Mo3Cr23Fe2Zn2 [Amm2, no. 38] | PBEsol | ΔEf 0.1 eV per atom
Zn2Ti3O8 [P21/c, no. 14] | r2SCAN | K0 214 GPa
Zn2PtO4 [P4122], ion: O, by: vacancy, directions: 1 | r²SCAN (on a learned potential's structures, which DFT didn't relax again where its forces were small, with any size correction from that potential's own relaxations) (remark: here with no correction for the supercell's size) | Em(V_O) along the lowest-barrier path 1.64 eV
Ti7Ta5Pd16 [P4mm, no. 99] | r2SCAN | cell volume per atom 16 Å³/atom
InNb3O8 [P-1] | r²SCAN+rVV10 | modulus of rigidity 20 GPa | Young's modulus (Y) 53 GPa
SrInGe4N7(11-20) [P63mc, no. 186] | r2SCAN | ionisation energy 5.8 eV
YHf3N5 [Cmcm, no. 63] | PBEsol | crystallographic density Dx 10.40 g cm⁻³ | energy above the convex hull of competing phases -19 meV atom⁻¹
Ag2WO4 [Pnnm, no. 58], neutral O vacancy | r2SCAN | vacancy-induced Δμ_tot 0.00 Bohr magnetons
BiMg8RhSn14O40 [P1, no. 1] | HSE06 | crystallographic density Dx 5.63 g cm⁻³
ordered Sr2.5Ca0.5SiO5 [P4/mcc, no. 124] | HSE06 | computed band gap 5.5 eV
Sc2WO6 [P321, no. 150], Cl interstitial | r²SCAN, against HSE06's band edges | donor depth below Ec 2.06 eV | acceptor charge transition level referenced to the VBM 2.47 eV | deepest defect level measured from the nearest band edge 2.06 eV
cristobalite-like BPO4 | r2SCAN | total magnetic moment per atom 0.0 Bohr magnetons per atom
Ba6La2Al3IrO15 [Cmc21] | the study of doping limits (r²SCAN, against HSE06's band edges) | n-type pinning energy below the CBM 2.59 eV
spinel Co3O4(100) | r²SCAN+U (remark: may be polar) | surface formation energy 1.9 J/m²
Al3VO6 [R-3] | r²SCAN+U | average linear thermal expansivity at room temperature from a full QHA calculation with r2SCAN+U 5.8 ×10⁻⁶ K⁻¹ | fraction of the positive contribution to thermal expansion canceled by modes with negative Grüneisen parameters at room temperature (r2SCAN+U) 0.00 %
CuAu-type In0.5Ga0.5As | HSE06 with spin-orbit coupling | computed band gap 0.6 eV; vs observed: In0.5Ga0.5As (alloy, F-43m): band gap = 0.81 eV
TaW3B4(210) [Pm, no. 6] | r2SCAN (remark: on the TaWB2 side of (210), N next to Ta, H to B and Ta) | activation barrier Ea for NH3(ads) dissociation calculated with the r2SCAN functional 1.28 eV | r2SCAN saddle-point energy for NH3 dissociation -0.19 eV | E_ads(dissociated NH3, adjacent fragments, r2SCAN) -1.13 eV
Sr2CaIrO6 [P21/c, no. 14] | HSE06 | computed direct gap Eg^dir 1.96 eV
Pt2PdSi [Pnma] | r2SCAN | total magnetic moment per atom 0.0 Bohr magnetons per atom
Ba2N [P63mc, no. 186] | optB86b-vdW | total magnetic moment per atom 0.0 Bohr magnetons per atom
BeGeP2 [I-42d, no. 122], start: r²SCAN | G₀W₀@r²SCAN | lowest direct QP gap from one-shot GW starting from r2SCAN 2.09 eV | G₀W₀/r²SCAN gap difference Eg(direct) − Eg(fundamental) 0.29 eV
Ge3TeSe2 [Pnma, no. 62] | r2SCAN | ΔEf -0.1 eV per atom
Y23AgAl8O48 [Pm, no. 6] | r2SCAN | ΔEf -3.6 eV per atom
LiPd2Sn [Fm-3m, no. 225] | r2SCAN | total magnetic moment per atom 0.0 Bohr magnetons per atom